Computed values

## non-crystalline La2Si2O7, reaction Si-O + H2O → Si-OH + H-O of one molecule with one Si-O bond, at one 1.62 Å bond selected for low product energy, attacked Si coordinated by 4 O, leaving O by 1 Si and 2 La, its other bonds at 100° and 145° to the breaking bond
rev-vdW-DF2 on r2SCAN+rVV10 geometries results
remark: the same calculation in r2SCAN+rVV10 missed its lab check on reaction energies; a learned potential made the glass; other bonds change too; the search is unsure in glasses with a metal
overall reaction energy from the free gas molecule and guest-free glass to the product (negative if downhill): -1.16 eV

## MoP (P-6m2), free-standing 1.12 nm thick (10-10) film, 8 atomic layers, unlike faces with the top one P-terminated
r²SCAN results
density of states at the Fermi level: 0.658 states/(eV atom)

## baddeleyite-type hafnia, Pb(Hf), spin state with total moment 1 μB for defect charge -1 and 0 μB for defect charge -2
HISS results
remark: one charge is never the lowest (negative U)
total mass-weighted distortion ΔQ (-1/-2): 1.78 amu^½ Å
maximum atomic displacement between charge states -1 and -2: 0.15 Å

## titanium disilicide (#70), O(i), most favorable position, O surrounded by 2 Si and 1 Ti atoms, with respect to O in gaseous O2
r²SCAN results
remark: not checked against measurements
dissolution energy neglecting zero-point vibrations: -1.05 eV
E_sol (with ZPE): -1.02 eV

## a-In-Zn-O (cation ratio In:Zn = 1:1), O atom (bonded to 3 In and 1 Zn; 3.52 Å from the defect) at an O vacancy (charge +2; the missing O was bonded to 4 In; nearest metals In at 2.1 Å, In at 2.3 Å, In at 2.6 Å, In at 2.7 Å and Zn at 3.0 Å)
r²SCAN results
remark: not checked against measurements; a learned potential made the glass; includes a lasting rearrangement of the glass; without the cell's charged background, about 0.2 eV higher per unit of positive charge; with the core hole its sign may differ
initial-state contribution to the O 1s binding energy shift from the average over O atoms in the defect-free film: 0.09 eV
initial-state O 1s core-level shift (CLS) from the same atom's binding energy in the pristine structure: -0.20 eV

## Re2Al (I4/mmm), randomly placed Re atoms on Al sites, 6.2 per 100 lattice sites, or 19% of the Al sites
LDA on PBEsol geometries results
density of states at the Fermi level: 0.45 states/(eV atom)

## lone Ir atom on a substrate-free pristine 1T-PtS2 single layer, at its most stable site
r2SCAN+rVV10 results
out-of-plane distance from the centre plane of the sheet: 0.16 Å
Bader charge of Ir: 0.65 e
Hirshfeld magnetic moment of Ir: 0.33 Bohr magnetons
total spin moment M_tot: 1 Bohr magnetons
minimum Ir–S separation: 2.29 Å
minimum Ir–Pt separation: 2.53 Å

## monoclinic gallium(III) oxide, Cu(Ga), S = 1/2 center of charge -1 and roughly C1 symmetry, on the Ga site coordinated by 6 O at 2.00 Å on average
r2SCAN on HSE06 geometries results
net spin magnetization summed over all Cu sites: 0.73 electrons
net spin magnetization summed over all Ga sites: 0.01 electrons
net spin magnetization summed over all O sites: 0.27 electrons

## a-In-Zn-O (cation ratio In:Zn = 1:5), O atom (bonded to 1 In and 3 Zn at 1.91 to 2.25 Å), melt-quench model no. 1, without defects
HSE06 on r2SCAN geometries results
remark: such values missed their lab check; a learned potential made the glass
C_Q(¹⁷O): 2.72 MHz

## cubic aluminum phosphide, As(Al)
HSE results
maximum stable charge state, q_max: 2 e
lowest stable charge state: 0.00 e

## wurtzite cadmium selenide, Cr(i)
r2SCAN+rVV10 results
chromium Bader net charge at a total defect charge of +2: 1.13 e
chromium Bader net charge at a total defect charge of +1: 0.83 e

## amorphous Al2O3 with 7.2 OH per nm², inhibitor layer of ethanol (bound by EtOH + OH* → C2H5O* + H2O), 1.11 nm² cell
HSE06-D3(BJ)//r2SCAN+rVV10 results
remark: r2SCAN+rVV10 missed its lab check on layers' densities and losses; one patch of a glass that a learned potential made; the slab has a lower form
saturation coverage, until sites run out or further molecules gain over 0.6 eV less than the first: 5.4 molecules per nm²

## wurtzite AlN (P63mc), Ge on Al's site, charge +1, no free-carrier scattering, 1e20 defects/cm³, averaged over directions
r2SCAN + T-matrix and Boltzmann transport results
remark: this method missed its lab check on dopants that give free carriers; the defect's scattering is probably a little low
lattice thermal conductivity at 300 K with defect scattering from force-constant changes only: 326 W m⁻¹ K⁻¹

## Mo(110) (clean surface), reaction SiH3(NiPr2) → SiH2(NiPr2)* + H* (SiH3(NiPr2) = (diisopropylamino)silane) at a full inhibitor layer of butanethiol (bound by BuSH → C4H9S* + ½ H2; 5.9 per nm²), supercell area of 1.54 nm²
r2SCAN+rVV10 results
remark: not checked against measurements; the inhibitors move aside, over an unknown barrier; the top may be a constrained point on the way into the layer
E_TS relative to the separated reactants: 3.07 eV

## phenylamine adsorbed on an unpassivated palladium (111) surface, undissociated, 0.95 molecules/nm²
r2SCAN+rVV10 results
q_ads (Bader, net): 0.14 e
adsorption-induced work function change: -1.16 eV

## gas-phase reaction SnCl3(acac) → SnCl3 + acac, acac: acetylacetonato
a collision-limit estimate on r2SCAN-D4//PBE0-D3(BJ) results
remark: not checked against measurements
common logarithm of an upper bound on the high-pressure-limit rate constant in s⁻¹ at 200 °C: -11.9
common logarithm of an upper bound on the high-pressure-limit rate constant in s⁻¹ at 300 °C: -6.3
common logarithm of an upper bound on the high-pressure-limit rate constant in s⁻¹ at 400 °C: -2.3

## a bilayer of MoSSe (S-Mo-Se from the bottom) on MoSSe (Se-Mo-S from the bottom) in AbA BcB stacking, sites lettered from the bottom, anions in capitals, in an applied vertical field D/ε0, positive upward, atoms held fixed, steps are vacuum above minus below, without the applied field's own drop
r2SCAN+rVV10 results
remark: not checked against measurements
potential step at an applied field of 2 V/nm: 2074.1 mV

## aqueous oxidation of the Si-P bond of SiH2(OH)-PH2 (a cluster model of phosphorus-doped silicon) by peracetic acid, 3 additional explicit water molecules, 1 M etchant, stepwise oxidation
LC-ωPBE-D3(BJ)/SMD//B3LYP-D4 results
remark: this method missed its lab check
Gibbs free energy of TS4 (Si–O bond formation) relative to the separated reactants at 25 °C: -299.2 kJ/mol
Gibbs energy of the fourth intermediate relative to the separated reactants (adduct after the oxidant has split, 25 °C): -314.6 kJ/mol
Gibbs free energy change from the separated reactants to the product complex at 25 °C: -408.5 kJ/mol

## 4H-SiC (P63mc), Ca on C's site, on the 2b site with 4 Si neighbours at a mean 1.88 Å
DD-RSH-CAM results
nearest-neighbour Ca–Si distance, charge state +4: 2.41 Å
Ca off-site displacement, q = +4: 1.09 Å
nearest-neighbour Ca–Si distance, charge state +3: 2.41 Å
Ca off-site displacement, q = +3: 0.99 Å
nearest-neighbour Ca–Si distance, charge state +2: 2.40 Å
Ca off-site displacement, q = +2: 0.99 Å

## near-interfacial V_O in an amorphous HfO2/InGa3Zn2O8 bilayer, both layers amorphous, 6.3 Å from interface 2 in a-InGa3Zn2O8, coordinated by 3 Ga and 1 Zn
HSE results
remark: one site in one model; one charge is only metastable; the glass itself may hold the carrier; a nearby site is lower; a lower state of another sort isn't counted; a lower structure may be missing; this method missed its lab check; includes rebonding
vertical transition level relative to the a-InGa3Zn2O8 valence band maximum, q = +1 → +2: 0.57 eV
reorganisation energy released in charge state +2 after vertical charge transition from +1: 2.32 eV
mass-weighted distortion ΔQ (+2/+1): 22.9 amu^½ Å

## Rh(CH2CHCH)(ads) on Rh(211)
rev-vdW-DF2 results
remark: this method missed its lab check
formation energy (reference species: Rh(s), CH4(g), H2(g)): 2.31 eV

## SiO2 on 4H-SiC(11-20), Si atom (bonded to 3 C at 1.84 to 1.85 Å; 2.0 Å from the defect's centre; 2.1 Å into the 4H-SiC from the interface) at a C vacancy (charge +2; 3.8 Å into the 4H-SiC from the interface) in a stack
r2SCAN ΔSCF on HSE06 geometries results
remark: atoms' shifts narrowly missed their lab check; one small model of the interface; the frozen core made Si's shifts 12% too large in test molecules
Si 2p core-level shift relative to the same atom in the defect-free structure: 0.97 eV

## pseudomorphic Al overlayer on Rh(111)
r2SCAN+rVV10 results
remark: this method missed its lab check on wetting; the slab's magnetism may be an artefact
ΔE per atom for adding monolayer 1 from unstrained bulk metal (< 0 for wetting): -1.10 eV
differential formation energy per atom of monolayer 2 (reference: unstrained bulk metal): -0.17 eV
differential formation energy per atom of monolayer 3 (reference: unstrained bulk metal): 0.15 eV
Δγ = (E_ML/sub − E_sub − N E_bulk)/A: -2.83 J m-2
adsorption energy per atom of the first monolayer, free-atom reference (positive = exothermic): 4.83 eV
energy per film atom to move the first monolayer from on top of the substrate to just below its top layer: -0.73 eV

## hydroxylated (0001) slab of hexagonal La2O3 bearing 10.0 OH per square nanometer of surface, reaction O-H* + MoO2Cl2 → O-MoO2Cl* + HCl (first ligand exchange), surface supercell of 1.20 nm²
r2SCAN+rVV10 results
remark: a more strongly bound state lies off this path; other bonds change too
zero-point energy correction to the adsorption energy before reaction: 0.02 eV

## Si(111), with one F on each top Si atom, etch step (*Si)3Si• + COF2(g) → (*Si)3SiF + COF(g) (the dangling bond taking F from COF2), 1.15 nm² cell
transition-state theory on r2SCAN+rVV10 results
remark: this method missed its lab check on barriers; semilocal DFT tends to lower or remove radicals' barriers
log10 of the rate per empty site in s⁻¹ for gas-phase reactant at 1 Torr crossing the barrier at 25 °C: -12.7
log10 of the rate per empty site in s⁻¹ for gas-phase reactant at 1 Torr crossing the barrier at 250 °C: -5.9
log10 of the rate per empty site in s⁻¹ for gas-phase reactant at 1 Torr crossing the barrier at 600 °C: -2.0
log10 of the first-order rate constant in s⁻¹ for reaction of the adsorbed reactant at 25 °C: -6.5
log10 of the first-order rate constant in s⁻¹ for reaction of the adsorbed reactant at 250 °C: 2.0
log10 of the first-order rate constant in s⁻¹ for reaction of the adsorbed reactant at 600 °C: 6.5

## CaF2-type cobalt disilicide, Mg(Co)
GGA-PBEsol results
remark: not checked against measurements
hydrostatic strain-induced shift in formation energy at ΔV/V = -1.5%: 266 meV
hydrostatic strain-induced shift in formation energy at ΔV/V = +1.5%: -266 meV
ΔE_f at -2% biaxial strain in the (001) plane: 132 meV
ΔE_f at +2% biaxial strain in the (001) plane: -412 meV
ΔE_f at -1% strain under uniaxial stress along [100]: 28 meV
ΔE_f at +1% strain under uniaxial stress along [100]: -58 meV

## Ti_2 adsorbed on the (2×2) O(hcp)/Ru(0001) surface at 0.25 ML O coverage, putative global minimum, including any reaction with the surface
r2SCAN+rVV10 results
remark: this method missed its lab check; it reacts with the surface, and a lower structure may well be missing; the slab's magnetism may be an artefact
E_b = [n E_adatom/slab − E_cluster/slab − (n − 1) E_slab]/n: 1.04 eV
energy per atom relative to the bulk metal: -2.46 eV
E_b = (E_slab + n E_atom − E_cluster/slab)/n: 7.33 eV

## amorphous SiO2 with 4.1 OH per nm², reaction O-H* + O-Si(OEt)3* → (O)2Si(OEt)2* + EtOH (later ligand exchange; following O-H* + Si(OEt)4 → O-Si(OEt)3* + EtOH; the grafted Si is bonded to one O of the surface), 1.45 nm² cell
transition-state theory on ωB97M-V//r2SCAN+rVV10 results
remark: r2SCAN+rVV10 missed its lab check on barriers; one patch of a glass that a learned potential made
log10 of the rate constant in s⁻¹ at 100 °C: -4.8
log10 of the rate constant in s⁻¹ at 200 °C: -1.3
log10 of the rate constant in s⁻¹ at 300 °C: 0.9
log10 of the rate constant in s⁻¹ at 400 °C: 2.5

## added Co atom in hydrogenated amorphous silicon carbide with 42% H (SiC:H), cell average, taking the minimum-energy configuration from each cell
PBEsol on r2SCAN geometries results
remark: not checked against measurements; the glass is a bond-switching model; this method may prefer other sites; charge or spin leaves the guest in some cells; inside a band
(+2/+1) CTL above the VBM: -0.41 eV

## free-standing (101) slab of polar orthorhombic (Pca21) Hf0.5Zr0.5O2 with 4 cation layers, P along c, Hf and Zr ordered on alternate planes, 1×2 in-plane supercell, transfer of 1 O²⁻ per 74 Å² from the negative side to the positive side
one-shot HSE06 on r2SCAN+rVV10 orbitals and geometries results
remark: not checked against measurements; it may have no barrier to the lower form; only metastable; the k-mesh can miss a band edge
bulk-referenced electron affinity (positive polarization face): 1.75 eV
χ (bulk CBM, P⁻ surface): 1.57 eV

## amorphous In-Ga-Zn-O (In:Ga:Zn = 1:4:1), Ga atom (bonded to 4 O at 1.80 to 1.88 Å), melt-quench model no. 1, without defects
r²SCAN results
remark: such values missed their lab check; a learned potential made the glass
⁷¹Ga C_Q: -17.6 MHz
electric-field-gradient (EFG) asymmetry η: 0.58

## gaseous 2,2,6,6-tetramethyl-3,5-heptanedione (enol) (Hthd), C atom (bonded to 4 C; C-C 1.51 to 1.54 Å), in the isolated-molecule limit
RPBE ΔSCF on r2SCAN+rVV10 geometries results
C 1s binding energy (referenced to the vacuum level, calibrated to one measured line): 290.91 eV
E_B(C 1s) − E_B(C 1s of C bonded to 4 H in gas-phase CH4): 0.07 eV